DFT results

When Ga₄SnSb₂Se (I4̄2m) is calculated with Boltzmann equation in r2SCAN+rVV10, the wave-like tunneling fraction of the lattice thermal conductivity at 300 K from the Boltzmann transport equation with r2SCAN is 0.88 %, the κph anisotropy ratio (max/min, 300 K, r2SCAN-BTE) is 1.21, the lowest principal lattice thermal conductivity at 300 K from the phonon Boltzmann equation with r2SCAN force constants is 9.66 W/(m K), the mean relative phonon linewidth at 300 K (BTE, r2SCAN) is 0.77 %, the average κL at 300 K (BTE, r2SCAN) is 10.99 W/(m K) and the mean phonon thermal conductivity κph at 300 K and 20 nm grain size calculated using r2SCAN with van der Waals corrections is 2.484 W/(m K).
When gadolinium pyrosilicate (P2₁/c) is calculated with Boltzmann equation in r2SCAN, the wave-like tunneling fraction of the lattice thermal conductivity at 300 K from the Boltzmann transport equation with r2SCAN is 14.91 % and the mean relative phonon linewidth at 300 K (r2SCAN) is 1.8 %.
When Sc2MoO6 (P42/mnm) is calculated with Boltzmann equation in r2SCAN, the wave-like tunneling fraction of the lattice thermal conductivity at 300 K from the Boltzmann transport equation with r2SCAN is 11.56 %, the κph anisotropy ratio (max/min, 300 K, r2SCAN-BTE) is 1.04, the lowest principal lattice thermal conductivity at 300 K from the phonon Boltzmann equation with r2SCAN force constants is 6.97 W/(m K), the mean relative phonon linewidth at 300 K (r2SCAN) is 3.9 % and the average κL at 300 K (BTE, r2SCAN) is 7.05 W/(m K).
When hexagonal Y2O2S (P-3m1) is calculated with Boltzmann equation in r2SCAN, the wave-like tunneling fraction of the lattice thermal conductivity at 300 K from the Boltzmann transport equation with r2SCAN is 0.78 %, the κph anisotropy ratio (max/min, 300 K, r2SCAN-BTE) is 1.40, the lowest principal lattice thermal conductivity at 300 K from the phonon Boltzmann equation with r2SCAN force constants is 12.54 W/(m K), the mean relative phonon linewidth at 300 K (r2SCAN) is 1.1 % and the average κL at 300 K (BTE, r2SCAN) is 15.86 W/(m K).
When lithium magnesium germanate (Pmn2₁) is calculated with Boltzmann equation in r2SCAN, the wave-like tunneling fraction of the lattice thermal conductivity at 300 K from the Boltzmann transport equation with r2SCAN is 1.74 %, the κph anisotropy ratio (max/min, 300 K, r2SCAN-BTE) is 2.12, the lowest principal lattice thermal conductivity at 300 K from the phonon Boltzmann equation with r2SCAN force constants is 11.63 W/(m K), the mean relative phonon linewidth at 300 K (BTE, r2SCAN) is 0.84 % and the average κL at 300 K (BTE, r2SCAN) is 18.73 W/(m K).
We ran Boltzmann equation in r2SCAN on Ba₉Nb₂O(CN₂)N₈ (P1̄) and found that its wave-like tunneling fraction of the lattice thermal conductivity at 300 K from the Boltzmann transport equation with r2SCAN is 43.89 %, its κph anisotropy ratio (max/min, 300 K, r2SCAN-BTE) is 1.15, its lowest principal lattice thermal conductivity at 300 K from the phonon Boltzmann equation with r2SCAN force constants is 0.84 W/(m K), its mean relative phonon linewidth at 300 K (BTE, r2SCAN) is 5.24 % and its average κL at 300 K (BTE, r2SCAN) is 0.92 W/(m K).
When BaBS3 (P1) is calculated with Boltzmann equation in r2SCAN, the wave-like tunneling fraction of the lattice thermal conductivity at 300 K from the Boltzmann transport equation with r2SCAN is 26.00 %, the κph anisotropy ratio (max/min, 300 K, r2SCAN-BTE) is 1.65, the lowest principal lattice thermal conductivity at 300 K from the phonon Boltzmann equation with r2SCAN force constants is 0.44 W/(m K), the mean relative phonon linewidth at 300 K (BTE, r2SCAN) is 5.00 % and the r2SCAN direction-averaged lattice thermal conductivity κL at 300 K is 0.59 W/(m K).
When chalcopyrite silver gallium telluride is calculated with Boltzmann equation in r2SCAN+rVV10, the wave-like tunneling fraction of the lattice thermal conductivity at 300 K from the Boltzmann transport equation with r2SCAN is 5.75 %, the κph anisotropy ratio (max/min, 300 K, r2SCAN-BTE) is 1.04, the lattice thermal conductivity along the least conductive direction at 300 K (dispersion-corrected r2SCAN) is 1.53 W/(m K), the mean relative phonon linewidth at 300 K (BTE, r2SCAN) is 3.32 % and the average κL at 300 K (BTE, r2SCAN) is 1.57 W/(m K). In the lab, AgGaTe2 (I-42d) shows a thermal conductivity of 1 W/(m K) (chalcopyrite, 300 K).
When RbScPo2 (R-3m) is calculated with Boltzmann equation in r2SCAN, the wave-like tunneling fraction of the lattice thermal conductivity at 300 K from the Boltzmann transport equation with r2SCAN is 4.60 %, the κph anisotropy ratio (max/min, 300 K, r2SCAN-BTE) is 1.22, the lowest principal lattice thermal conductivity at 300 K from the phonon Boltzmann equation with r2SCAN force constants is 1.93 W/(m K), the mean relative phonon linewidth at 300 K (BTE, r2SCAN) is 3.66 % and the r2SCAN direction-averaged lattice thermal conductivity κL at 300 K is 2.22 W/(m K).
We ran Boltzmann equation in r2SCAN on lanthanum(III) tungstate (C2/c) and found that its wave-like tunneling fraction of the lattice thermal conductivity at 300 K from the Boltzmann transport equation with r2SCAN is 21.31 % and its mean relative phonon linewidth at 300 K (BTE, r2SCAN) is 2.90 %.
We ran Boltzmann equation in r2SCAN+rVV10 on CuIn₃Sb₂Te₂ (P4̄m2) and found that its wave-like tunneling fraction of the lattice thermal conductivity at 300 K from the Boltzmann transport equation with r2SCAN is 1.06 %, its κph anisotropy ratio (max/min, 300 K, r2SCAN-BTE) is 1.30, its lowest principal lattice thermal conductivity at 300 K from the phonon Boltzmann equation with r2SCAN force constants is 5.88 W/(m K), its r2SCAN+vdW average phonon linewidth-to-frequency ratio at 300 K is 1.3 % and its average κL at 300 K (BTE, r2SCAN) is 7.04 W/(m K).
We ran Boltzmann equation in r2SCAN on Cu₂ZnGeTeS₃ (Cm) and found that its wave-like tunneling fraction of the lattice thermal conductivity at 300 K from the Boltzmann transport equation with r2SCAN is 1.76 %, its κph anisotropy ratio (max/min, 300 K, r2SCAN-BTE) is 1.25, its lowest directional κL at 300 K (r2SCAN) is 5.82 W/(m K), its mean relative phonon linewidth at 300 K (BTE, r2SCAN) is 2.70 % and its average κL at 300 K (BTE, r2SCAN) is 6.49 W/(m K).
We ran Boltzmann equation in r2SCAN on Cu2Ga2SeS3 (C2) and found that its wave-like tunneling fraction of the lattice thermal conductivity at 300 K from the Boltzmann transport equation with r2SCAN is 1.42 %, its κph anisotropy ratio (max/min, 300 K, r2SCAN-BTE) is 1.16, its lowest principal lattice thermal conductivity at 300 K from the phonon Boltzmann equation with r2SCAN force constants is 8.37 W/(m K), its mean relative phonon linewidth at 300 K (BTE, r2SCAN) is 2.54 % and its average κL at 300 K (BTE, r2SCAN) is 9.08 W/(m K).
We ran Boltzmann equation in r2SCAN on La2Mo3O12 (C2/c) and found that its wave-like tunneling fraction of the lattice thermal conductivity at 300 K from the Boltzmann transport equation with r2SCAN is 31.02 %, its lattice thermal conductivity anisotropy κ_max/κ_min at 300 K (r2SCAN) is 1.35, its lowest directional κL at 300 K (r2SCAN) is 1.25 W/(m K), its mean relative phonon linewidth at 300 K (r2SCAN) is 3.4 % and its average κL at 300 K (BTE, r2SCAN) is 1.42 W/(m K).
When perrierite-type Sr₄Ti₅Si₄O₂₂ (C2/m) is calculated with Boltzmann equation in r2SCAN, the wave-like tunneling fraction of the lattice thermal conductivity at 300 K from the Boltzmann transport equation with r2SCAN is 20.10 %, the κph anisotropy ratio (max/min, 300 K, r2SCAN-BTE) is 1.80, the lowest principal lattice thermal conductivity at 300 K from the phonon Boltzmann equation with r2SCAN force constants is 3.08 W/(m K), the mean relative phonon linewidth at 300 K (BTE, r2SCAN) is 2.50 % and the r2SCAN direction-averaged lattice thermal conductivity κL at 300 K is 4 W/(m K).
When ScInS₃ (Cmc2₁) is calculated with Boltzmann equation in r2SCAN+rVV10, the wave-like tunneling fraction of the lattice thermal conductivity at 300 K from the Boltzmann transport equation with r2SCAN is 2.27 %, the κph anisotropy ratio (max/min, 300 K, r2SCAN-BTE) is 5.82, the lowest principal lattice thermal conductivity at 300 K from the phonon Boltzmann equation with r2SCAN force constants is 1.40 W/(m K), the mean relative phonon linewidth at 300 K (BTE, r2SCAN) is 1.82 % and the average κL at 300 K (BTE, r2SCAN) is 5.16 W/(m K).
We ran Boltzmann equation in r2SCAN+rVV10 on stannite Cu₂CdSiTe₄ and found that its wave-like tunneling fraction of the lattice thermal conductivity at 300 K from the Boltzmann transport equation with r2SCAN is 1.94 %, its κph anisotropy ratio (max/min, 300 K, r2SCAN-BTE) is 1.27, its lowest principal lattice thermal conductivity at 300 K from the phonon Boltzmann equation with r2SCAN force constants is 4.27 W/(m K), its mean relative phonon linewidth at 300 K (BTE, r2SCAN) is 1.55 %, its average κL at 300 K (BTE, r2SCAN) is 5.05 W/(m K) and its mean phonon thermal conductivity κph at 300 K and 20 nm grain size calculated using r2SCAN with van der Waals corrections is 1.37 W/(m K).
We ran Boltzmann equation in r2SCAN+rVV10 on Be₂Sn₂AsP₃ (C2) and found that its wave-like tunneling fraction of the lattice thermal conductivity at 300 K from the Boltzmann transport equation with r2SCAN is 0.00 %, its κph anisotropy ratio (max/min, 300 K, r2SCAN-BTE) is 1.12, its lowest principal lattice thermal conductivity at 300 K from the phonon Boltzmann equation with r2SCAN force constants is 27.15 W/(m K), its mean relative phonon linewidth at 300 K (BTE, r2SCAN) is 0.40 % and its average lattice thermal conductivity at 300 K (r2SCAN+rVV10) is 28.41 W/(m K).
We ran Boltzmann equation in r2SCAN on CaTiGeO₅ (C2/c) and found that its wave-like tunneling fraction of the lattice thermal conductivity at 300 K from the Boltzmann transport equation with r2SCAN is 35.53 %, its κph anisotropy ratio (max/min, 300 K, r2SCAN-BTE) is 1.37, its lowest principal lattice thermal conductivity at 300 K from the phonon Boltzmann equation with r2SCAN force constants is 2.19 W/(m K), its mean relative phonon linewidth at 300 K (r2SCAN) is 6.1 % and its average κL at 300 K (BTE, r2SCAN) is 2.66 W/(m K).
We ran Boltzmann equation in r2SCAN on krieselite (Al₂GeO₄F₂) and found that its wave-like tunneling fraction of the lattice thermal conductivity at 300 K from the Boltzmann transport equation with r2SCAN is 3.06 %, its κph anisotropy ratio (max/min, 300 K, r2SCAN-BTE) is 1.07, its lowest principal lattice thermal conductivity at 300 K from the phonon Boltzmann equation with r2SCAN force constants is 20.92 W/(m K), its mean relative phonon linewidth at 300 K (BTE, r2SCAN) is 0.69 % and its r2SCAN direction-averaged lattice thermal conductivity κL at 300 K is 21.69 W/(m K).
When scandium oxysulfide (P6₃/mmc) is calculated with Boltzmann equation in r2SCAN+rVV10, the wave-like tunneling fraction of the lattice thermal conductivity at 300 K from the Boltzmann transport equation with r2SCAN is 1.54 %, the κph anisotropy ratio (max/min, 300 K, r2SCAN-BTE) is 1.46, the lowest principal lattice thermal conductivity at 300 K from the phonon Boltzmann equation with r2SCAN force constants is 12.74 W/(m K), the mean relative phonon linewidth at 300 K (BTE, r2SCAN) is 0.95 % and the average κL at 300 K (BTE, r2SCAN) is 16.64 W/(m K).
When defect chalcopyrite zinc indium selenide is calculated with Boltzmann equation in r2SCAN+rVV10, the wave-like tunneling fraction of the lattice thermal conductivity at 300 K from the Boltzmann transport equation with r2SCAN is 1.32 %, the κph anisotropy ratio (max/min, 300 K, r2SCAN-BTE) is 1.08, the lowest principal lattice thermal conductivity at 300 K from the phonon Boltzmann equation with r2SCAN force constants is 4.74 W/(m K), the mean relative phonon linewidth at 300 K (BTE, r2SCAN) is 0.88 %, the average κL at 300 K (BTE, r2SCAN) is 4.88 W/(m K) and the mean phonon thermal conductivity κph at 300 K and 20 nm grain size calculated using r2SCAN with van der Waals corrections is 1.47 W/(m K).
We ran Boltzmann equation in r2SCAN+rVV10 on pyrite-type CdSe₂ (Pa3̄) and found that its wave-like tunneling fraction of the lattice thermal conductivity at 300 K from the Boltzmann transport equation with r2SCAN is 13.01 %, its κph anisotropy ratio (max/min, 300 K, r2SCAN-BTE) is 1.00, its lattice thermal conductivity along the least conductive direction at 300 K (dispersion-corrected r2SCAN) is 1.71 W/(m K), its mean relative phonon linewidth at 300 K (BTE, r2SCAN) is 4.30 % and its average κL at 300 K (BTE, r2SCAN) is 1.71 W/(m K).
When chalcopyrite silver gallium diselenide is calculated with Boltzmann equation in r2SCAN+rVV10, the wave-like tunneling fraction of the lattice thermal conductivity at 300 K from the Boltzmann transport equation with r2SCAN is 19.73 %, the κph anisotropy ratio (max/min, 300 K, r2SCAN-BTE) is 1.15, the lowest principal lattice thermal conductivity at 300 K from the phonon Boltzmann equation with r2SCAN force constants is 0.62 W/(m K), the mean relative phonon linewidth at 300 K (BTE, r2SCAN) is 5.53 %, the average κL at 300 K (BTE, r2SCAN) is 0.68 W/(m K) and the mean phonon thermal conductivity κph at 300 K and 20 nm grain size calculated using r2SCAN with van der Waals corrections is 0.531 W/(m K). Experiment gives it a thermal conductivity of 0.011 W/(cm K) (chalcopyrite, single crystal).
When tin niobate (C2/c) is calculated with Boltzmann equation in r2SCAN, the wave-like tunneling fraction of the lattice thermal conductivity at 300 K from the Boltzmann transport equation with r2SCAN is 23.63 %, the mean relative phonon linewidth at 300 K (BTE, r2SCAN) is 4.24 % and the average κL at 300 K (BTE, r2SCAN) is 2.48 W/(m K).
We ran Boltzmann equation in r2SCAN on manganese orthotellurate (R3̄) and found that its wave-like tunneling fraction of the lattice thermal conductivity at 300 K from the Boltzmann transport equation with r2SCAN is 14.78 % and its mean relative phonon linewidth at 300 K (BTE, r2SCAN) is 3.44 %.
When LaCoN₃ (C2/m) is calculated with Boltzmann equation in r2SCAN, the wave-like tunneling fraction of the lattice thermal conductivity at 300 K from the Boltzmann transport equation with r2SCAN is 6.47 %, the κph anisotropy ratio (max/min, 300 K, r2SCAN-BTE) is 1.75, the lowest principal lattice thermal conductivity at 300 K from the phonon Boltzmann equation with r2SCAN force constants is 2.29 W/(m K), the mean relative phonon linewidth at 300 K (BTE, r2SCAN) is 3.40 % and the average κL at 300 K (BTE, r2SCAN) is 2.93 W/(m K).
When Ga4Bi3As (P-43m) is calculated with Boltzmann equation in r2SCAN+rVV10, the wave-like tunneling fraction of the lattice thermal conductivity at 300 K from the Boltzmann transport equation with r2SCAN is 1.00 % and the mean relative phonon linewidth at 300 K (BTE, r2SCAN) is 0.70 %.
We ran Boltzmann equation in r2SCAN+rVV10 on ZnSnSbP (Cc) and found that its wave-like tunneling fraction of the lattice thermal conductivity at 300 K from the Boltzmann transport equation with r2SCAN is 0.46 %, its κph anisotropy ratio (max/min, 300 K, r2SCAN-BTE) is 1.04, its lowest principal lattice thermal conductivity at 300 K from the phonon Boltzmann equation with r2SCAN force constants is 13.20 W/(m K), its mean relative phonon linewidth at 300 K (BTE, r2SCAN) is 0.53 % and its average κL at 300 K (BTE, r2SCAN) is 13.42 W/(m K).
When BaY₂NiO₅ (Immm) is calculated with Boltzmann equation in r2SCAN, the wave-like tunneling fraction of the lattice thermal conductivity at 300 K from the Boltzmann transport equation with r2SCAN is 13.81 % and the mean relative phonon linewidth at 300 K (r2SCAN) is 4.3 %.
We ran Boltzmann equation in r2SCAN+rVV10 on Mg₂TeSe (R3m) and found that its wave-like tunneling fraction of the lattice thermal conductivity at 300 K from the Boltzmann transport equation with r2SCAN is 0.51 %, its κph anisotropy ratio (max/min, 300 K, r2SCAN-BTE) is 1.26, its lowest principal lattice thermal conductivity at 300 K from the phonon Boltzmann equation with r2SCAN force constants is 10.39 W/(m K), its mean relative phonon linewidth at 300 K (BTE, r2SCAN) is 0.84 % and its average κL at 300 K (BTE, r2SCAN) is 12.20 W/(m K).
We ran Boltzmann equation in r2SCAN+rVV10 on half-Heusler ErNiBi (F4̄3m) and found that its wave-like tunneling fraction of the lattice thermal conductivity at 300 K from the Boltzmann transport equation with r2SCAN is 0.55 %, its κph anisotropy ratio (max/min, 300 K, r2SCAN-BTE) is 1.00, its lowest principal lattice thermal conductivity at 300 K from the phonon Boltzmann equation with r2SCAN force constants is 12.91 W/(m K), its mean relative phonon linewidth at 300 K (BTE, r2SCAN) is 0.71 % and its average lattice thermal conductivity at 300 K (r2SCAN+rVV10) is 12.91 W/(m K).